Q: What does rev-vdW-DF2 give for trigonal TiSn2S4Se2 (P3m1, #156) (+6.75% shear strain between [1-100] and [0001])?
A: The E_strain is 3.621 meV atom⁻¹ and the shear stress is 0.807 GPa.

Q: What does r²SCAN give for monoclinic YSc2N3 (C2/m, #12) (+1% biaxial strain in the (100) plane)?
A: The E_strain is 3.299 meV atom⁻¹ and the average in-plane normal stress (+ tensile, − compressive) is 4.371 GPa.

Task: estimate the PET-OMat-S (machine-learned potential) result for rhombohedral NbMoCN (R3m, #160) (-3% biaxial strain in the (0001) plane).
Answer: E_strain 29.80 meV atom⁻¹ and average in-plane normal stress (+ tensile, − compressive) -15.14 GPa

Task: estimate the GGA-PBE result for rhombohedral BaTiO3 (R3m) (-1% uniaxial strain along [0001]).
Answer: E_strain 0.957 meV atom⁻¹ and applied uniaxial stress (σ > 0 for tension) -2.027 GPa

Q: What does GGA-PBE give for PtPdAu6 (P4/mmm) (+1.2% biaxial strain in the (001) plane) (remark: doubtful)?
A: The E_strain is 0.782 meV atom⁻¹.

Task: estimate the SevenNet-0 (machine-learned potential) result for monoclinic MoNbTi2O8 (C2/m, #12) (-3% biaxial strain in the (010) plane, other dimensions held).
Answer: E_strain 28.66 meV atom⁻¹ and average in-plane normal stress (+ tensile, − compressive) -13.41 GPa

Task: estimate the PET-OMAD-S+D3(BJ) (machine-learned potential) result for rhombohedral MgCdSn2O6 (R3, #146) (+3% uniaxial strain along [0001]).
Answer: E_strain 4.909 meV atom⁻¹ and applied uniaxial stress (σ > 0 for tension) 4.447 GPa

Task: estimate the rSCAN result for cubic Mg4Ag3Au (Im-3m, #229) (-2.25% biaxial strain in the (001) plane) (remark: doubtful: the k-mesh, or the interpolation on it, may be too coarse).
Answer: E_strain 4.715 meV atom⁻¹

Q: What does PET-OMat-S (machine-learned potential) give for ScGaAl2N4 (P3m1) (-1% biaxial strain in the (0001) plane)?
A: The E_strain is 2.573 meV atom⁻¹ and the average in-plane normal stress (+ tensile, − compressive) is -3.530 GPa.

Task: estimate the rigid-ion Morse (force field) result for Ruddlesden-Popper Ba2SnO4 (I4/mmm, #139) (-1.2% biaxial strain in the (001) plane).
Answer: E_strain 3.312 meV atom⁻¹ and average in-plane normal stress (+ tensile, − compressive) -2.783 GPa

Q: What does r²SCAN give for Hf8N5 (P-4m2) (+2.4% uniaxial strain along [001]) (remark: doubtful)?
A: The E_strain is 6.986 meV atom⁻¹.

Task: estimate the PET-OMat-S (machine-learned potential) result for Cu6SbAsSe8 (Amm2) (+1.5% biaxial strain in the (001) plane, other dimensions held).
Answer: E_strain 4.079 meV atom⁻¹ and average in-plane normal stress (+ tensile, − compressive) 1.860 GPa